We ran rev-vdW-DF2//r2SCAN+rVV10 on a full inhibitor layer of butanethiol (bound by BuSH → C4H9S* + ½ H2) on clean Cu(100) (1.01 nm² cell, 5.9 molecules per nm²) (remark: r2SCAN+rVV10 missed its lab check on layers' densities and losses) and found that its average reaction energy per molecule is -1.49 eV.

When the reaction [C5H7O2]* + Mo(C6H6)2 → [C5H7O2]Mo(C6H6)* + C6H6 at a full inhibitor layer of acetylacetone (enol) (bound by Hacac → C5H7O2* + ½ H2; 3.4 per nm²), less one molecule per cell, on clean TiN(100) surface (1.78 nm² cell, gas at 10 Pa) is calculated with transition-state theory on r2SCAN+rVV10 (remark: not checked against measurements; a structure isn't fully relaxed; its electronic state is in doubt; the top may be a constrained point on the way into the layer; with estimated vibrations), the log₁₀ of the net reaction rate per surface site (s⁻¹) at 150 °C, side reactions ignored is -9.7, the log₁₀ of the net reaction rate per surface site (s⁻¹) at 250 °C, side reactions ignored is -7.8 and the log₁₀ of the net reaction rate per surface site (s⁻¹) at 350 °C, side reactions ignored is -6.5.

We ran transition-state theory on optB88-vdW//r2SCAN+rVV10 on the reaction WF6 → WF5* + F* at a full inhibitor layer of acetylacetone (enol) (bound by Hacac → C5H7O2* + ½ H2; 2.7 per nm²) on bare W(110) (1.48 nm² cell, gas at 10 Pa) (remark: not checked against measurements; the adsorbed precursor is ionized, so this holds only at about one per cell; the inhibitors move aside, over an unknown barrier; the top may be a constrained point on the way into the layer; with estimated vibrations) and found that its base-10 logarithm of the unimolecular rate constant from the adsorbed state in s⁻¹ at 400 °C is -1.1.

We ran transition-state theory on optB88-vdW//r2SCAN+rVV10 on the reaction Ru(EtCp)2 → C14H17Ru* + H* (by C-H scission; Ru(EtCp)2 = bis(ethylcyclopentadienyl)ruthenium) at a full inhibitor layer of 1-octanethiol (bound by OctSH → C8H17S* + ½ H2; 5.7 per nm²) on clean Ru(0001) (1.57 nm² cell, gas at 10 Pa) (remark: not checked against measurements; from a constrained structure, not a true saddle; the final products' energy is unknown; the inhibitors move aside, over an unknown barrier; with estimated vibrations) and found that its log₁₀ of the net reaction rate per surface site (s⁻¹) at 150 °C, side reactions ignored is -98.3, its log₁₀ of the net reaction rate per surface site (s⁻¹) at 250 °C, side reactions ignored is -79.8 and its log₁₀ of the net reaction rate per surface site (s⁻¹) at 350 °C, side reactions ignored is -67.2.

When the reaction MoO2(acac)2 → C10H13MoO6* + H* (by C-H scission, on the surface's metal atoms; MoO2(acac)2 = bis(acetylacetonato)dioxomolybdenum) on distorted cubic TaN(100), bare (1.54 nm² cell, gas at 10 Pa) is calculated with transition-state theory on rev-vdW-DF2//r2SCAN+rVV10 (remark: this method missed its lab check on sticking probabilities; a structure isn't fully relaxed; crowded by its periodic images; its electronic state is in doubt; other bonds change too; the adsorbed molecule has a nearly broken bond; the ideal slab's distortion is peculiar to this cell), the kB T² d ln k/dT for the reaction from the adsorbed state at 250 °C is 0.37 eV and the base-10 logarithm of the unimolecular rate constant from the adsorbed state in s⁻¹ at 250 °C is 8.4.

We ran transition-state theory on HSE06-D3(BJ)//r2SCAN+rVV10 on the reaction O-[C3H9Si]* + GaMe3 → O-GaMe2* + [C3H9Si]Me (GaMe3 = trimethylgallium) at a full inhibitor layer of (dimethylamino)trimethylsilane (bound by SiMe3(NMe2) + H* → SiC3H9* + C2H7N; 2.5 per nm²) on amorphous HfO2 film surface with an areal OH density of 6.7/nm² (1.19 nm² cell, gas at 10 Pa) (remark: not checked against measurements; one patch of a glass that a learned potential made; with estimated vibrations) and found that its log₁₀ of the net reaction rate per surface site (s⁻¹) at 150 °C, side reactions ignored is -24.6, its log₁₀ of the net reaction rate per surface site (s⁻¹) at 250 °C, side reactions ignored is -20.5 and its log₁₀ of the net reaction rate per surface site (s⁻¹) at 350 °C, side reactions ignored is -17.7.

When bis(1-dimethylamino-2-propoxo)copper adsorbed on a full inhibitor layer of (dimethylamino)trimethylsilane (bound by SiMe3(NMe2) + H* → SiC3H9* + C2H7N; 2.8 per nm²) on amorphous SiO2 film surface with an areal OH density of 4.1/nm² (1.45 nm² cell) is calculated with transition-state theory on optB88-vdW//r2SCAN+rVV10 (remark: not checked against measurements; crowded by its periodic images; one patch of a glass that a learned potential made; the slab has a lower form; with estimated vibrations), the lg(k_des/s⁻¹), molecular desorption, T = 150 °C is 8.4, the lg(k_des/s⁻¹), molecular desorption, T = 250 °C is 10.4 and the lg(k_des/s⁻¹), molecular desorption, T = 350 °C is 11.8.

We ran r2SCAN+rVV10 on the reaction [C4H12O3Si]* + Mo(CO)6 → [C4H12O3Si]Mo(CO)5* + CO at a full inhibitor layer of butyltrihydroxysilane (bound by Si(nBu)(OH)3 → SiC4H11O3* + ½ H2; 5.2 per nm²) on clean Mo(110) (1.54 nm² cell) (remark: not checked against measurements; from a constrained structure, not a true saddle; the reference layer relaxed to a lower form) and found that its saddle-point energy relative to the isolated reactants is 4.50 eV and its activation barrier from the adsorbed state is 4.90 eV.

We ran transition-state theory on HSE06-D3(BJ)//r2SCAN+rVV10 on the reaction Ru(C5H5)(CO)2* + H2 → RuH(C5H5)(CO)2* + H* (with that H on an atom that held the fragment) on β-Si3N4(0001) with 6.0 OH and 6.0 NH per nm², carrying the product of O-H* + RuCpEt(CO)2 → O-Ru(C5H5)(CO)2* + C2H6 (1.50 nm² cell, gas at 10 Pa) (remark: not checked against measurements; a product has no bond to the surface, and might desorb; other bonds change too; the slab has a lower form) and found that its log10 of the reverse rate constant in s⁻¹ at 250 °C is -6.6.